Calculated properties

Calculations on the band of the symmetric As-H stretch of AsH2 bonded to Ge (one mode per cell) at the reacting site after the step AsH3(g) → AsH2* + H* (at the two atoms of one dimer (bare Ge and bare Ge)) on otherwise H-terminated Si(001)-2×1 (in-plane cell area of 2.4 nm²) with rev-vdW-DF2 (remark: the product may have lower forms) yield a vibrational frequency in the harmonic approximation of 2065 cm⁻¹. Calculations on the band of the O-H stretch of OH bonded to three Mg (4 modes per cell) at the reacting site before the step O-H* + SiMe3(NMe2) → O-SiMe3* + HNMe2 on hydroxylated MgO(111), with 13.1 bridging OH per nm² (in-plane cell area of 0.9 nm²) with DFT-PBEsol (remark: such values missed their lab check in r2SCAN+rVV10) yield a harmonic freq. (intensity-weighted avg.) of 3821 cm⁻¹. Calculations on the band of the antisymmetric N-H stretch of weakly hydrogen-bonded NH2 bonded to Si (the higher in wavenumber of 2 such; one mode per cell) at the reacting site after the step Mo(CO)6 → Mo(CO)5* + CO on β-Si3N4(0001) surface terminated with 6.0 NH2 and 6.0 NH per nm² (in-plane cell area of 1.5 nm²) with DFT-PBEsol (remark: such values missed their lab check in r2SCAN+rVV10; the product may have lower forms) yield a vibrational frequency in the harmonic approximation of 3531 cm⁻¹. With HSE06 at r2SCAN's lattice, we obtain for a carbon-on-silicon antisite complexed with a carbon-on-silicon antisite (C(Si)–C(Si)) in 4H-SiC (4H polytype, charge +2, C1 symmetry, local vibrational mode: the 2nd highest of 4 found about its light atoms) (remark: the structure may be metastable in r2SCAN; the structure changed as it relaxed; further local modes may be missing; may lie within the host's longitudinal optical band) a vibrational frequency in the harmonic approximation of 1044 cm⁻¹. With DFT-PBEsol, we obtain for the band of the rock of CH3 bonded to C (mixed with the rock of CH3 bonded to N; the highest in wavenumber of 3 such; 3 modes per cell) at the reacting site after the step N-H* + Hf(NEtMe)4 → N-Hf(NEtMe)3* + HNEtMe on AlN(10-10) fully covered with Al–NH2 and N–H groups (one adsorbate per top-layer Al or N) (in-plane cell area of 0.9 nm²) (remark: the product may have lower forms) a harmonic freq. (intensity-weighted avg.) of 1046 cm⁻¹. Calculations on germanium substituting for silicon complexed with carbon substituting for oxygen (Ge(Si)–C(O)) in α-quartz SiO2 (P3221) (charge -2, C1 symmetry, local vibrational mode: the only one, in a phonon gap) with DFT-r2SCAN (remark: its lab check passed, but had no case like this) yield a vibrational frequency in the harmonic approximation of 981 cm⁻¹. With DFT-r2SCAN, we obtain for Al on In's site next to interstitial H in bixbyite In2O3 (Ia-3) (charge +1, C1 symmetry, local vibrational mode: the 2nd highest of 4, a bend or wag of H across its bond to O) a vibrational frequency in the harmonic approximation of 989 cm⁻¹ and a harmonic vibrational frequency of the deuterated defect (H → D) of 720 cm⁻¹. With RPBE at r2SCAN's lattice, we obtain for an oxygen-site vacancy complexed with a nitrogen-on-oxygen antisite (V(O)–N(O)) in orthorhombic Si2N2O (Cmc21) (charge -1, Cs symmetry, local vibrational mode: the highest of 2, an asymmetric Si-N-Si stretch) (remark: its lab check passed, but had no case like this; the structure may be metastable in r2SCAN) a vibrational frequency in the harmonic approximation of 1245 cm⁻¹.